Computed values

| compound | space group | system | theory | remark | result |
|---|---|---|---|---|---|
| Ca3V2O7 | I4/mmm | - | HSE06 | - | computed bandgap 0.00 eV |
| C₄Cl₃CoO₄Ge | R3, rhombohedral | - | PET-OMAD-S+D3(BJ) (machine-learned potential) | - | incompressibility 8 GPa |
| InTlF6 | R-3 | - | LDA | - | incompressibility 67 GPa |
| Pd₃GeSe₅ | R3, rhombohedral | - | SevenNet-0 (machine-learned potential) | - | cell volume per atom 20.3 A^3/atom |
| InAl4As4Sb | I-4m2 | at 2 GPa | PBEsol | - | median energy of optical excitations 3.970 eV |
| ordered SnSe₀.₅Te₀.₅ | P4/mmm, tetragonal | - | PET-OMat-S (machine-learned potential) | - | ΔH_f -0.34 eV atom⁻¹ |
| Mn4SSe2Te | Pmm2 | at 2 GPa | SevenNet-l3i5 (machine-learned potential) | - | cell volume per atom 25.5 A^3/atom |
| Sr₃Ru₂FeO₉ | Cmcm, orthorhombic | - | PBE+U | - | cell volume per atom 12.7 A^3/atom |
| silicon carbide | P4̄m2, tetragonal | - | HSEsol | - | density of states N(E) averaged over approximately E_F ± 0.2 eV 0.174 states/eV per atom |
| Nb₄ZnC₂As | P6̄m2, hexagonal | - | RPA@r²SCAN | - | ΔH_f -0.59 eV atom⁻¹ |
| PbHfS3 | Pm-3m | - | r2SCAN | - | computed lowest direct bandgap 1.268 eV |
| B4 magnesium selenide | - | uniaxial strain ε = -0.75% along [112̄0] | r2SCAN | - | average electron effective mass 0.22 m_e |
| Cs2Zn2SbP | P-6m2 | P-6m2 order with 50% unlike pairs | PET-OMAD-S (machine-learned potential) | - | ΔE relative to the P6̄m2 ordered structure (0% unlike pairs) -28.18 meV/atom |
| ZrTaHf₆ | Amm2, orthorhombic | - | HSEsol | - | cell volume per atom 21.6 A^3/atom |
| CsSnSbBr6 | P312 | - | PBEsol | - | ΔH_f -1.09 eV atom⁻¹ |
| CaNaAuGeS₄ | C2, monoclinic | ε_biax = -1.5% in the (010) plane | mBEEF | - | average electron effective mass 0.63 m_e |
| Mn₄NiC₂As | P6̄m2, hexagonal | - | HISS | doubtful | cell volume per atom 13.2 A^3/atom |
| Sr₂Cu₂O₅ | Pbam, orthorhombic | uniaxial strain ε = +2.4% along [100] | r²SCAN+SOC | - | density of states N(E) averaged over approximately E_F ± 0.4 eV 0.465 states/eV per atom |
| anti-CdI2-type Ti2O | P-3m1 | +2.25% shear strain between [0001] and [1-100] | revTPSS | - | computed bandgap 0.00 eV |
| RhPdIn₂ | Pm3̄m, cubic | - | HSE06 | - | computed bandgap 0.00 eV |
| AgCu₃Ga₃ | I4mm, tetragonal | constrained to the AgCu₃Al₃ lattice | BLYP | doubtful | density of states N(E) averaged over approximately E_F ± 0.2 eV 0.260 states/eV per atom |
| Pt3Ni5 | R-3m | at 2.5 GPa | r2SCAN | - | density of states N(E) averaged over approximately E_F ± 0.2 eV 0.895 states/eV per atom; spin polarisation of the electronic states near the Fermi level -63.26 %; maximum local spin moment 0.984 Bohr magnetons |
| TaNi₇ | Fm3̄m, cubic | - | r²SCAN-L | - | density of states N(E) averaged over approximately E_F ± 0.2 eV 1.062 states/eV per atom |
| Mg3Sc2Co2 | C2/m | -0.8% uniaxial strain along [001] | PBEsol | - | density of states N(E) averaged over approximately E_F ± 0.2 eV 0.712 states/eV per atom; elastic strain energy 0.131 meV/atom; stress along the uniaxial loading direction (positive for tension) -0.371 GPa |
| SrYZn2Ga2 | P-3m1 | - | LDA | - | density of states N(E) averaged over approximately E_F ± 0.2 eV 0.416 states/eV per atom |
| InB₃PBi₃ | Pmm2, orthorhombic | - | r2SCAN | - | density of states N(E) averaged over approximately E_F ± 0.2 eV 0.191 states/eV per atom |
| Pd3Ag | Cmmm | - | TM | - | density of states N(E) averaged over approximately E_F ± 0.2 eV 1.114 states/eV per atom; avg. Fermi velocity v_F 3.340 10⁵ m/s |
| C₁₆H₁₀ZnN₄O₂ | P1̄, triclinic | P = 2 GPa | HSE06+D3 | - | longest O bond length in the first coordination shell 1.285 angstrom; change in cell volume -9.658 % |
| TiZrW₂C₄ | P2/m, monoclinic | - | r2SCAN | - | cell volume per atom 10.9 A^3/atom |
| VPt₄Ge₃ | I4/mmm, tetragonal | constrained to the VRu₄Ge₃ lattice | PBEsol | doubtful | magnetocrystalline anisotropy energy E_MCA (positive favors an easy axis) 0.033 meV/atom |
| VZnCd₂In₃ | C2/m, monoclinic | - | SevenNet-l3i5 (machine-learned potential) | - | ΔH_f 0.13 eV atom⁻¹ |
| Ba₂Al₂O₅ | P4/mmm, tetragonal | P = 10 GPa | HSE06 | - | computed lowest direct bandgap 2.658 eV |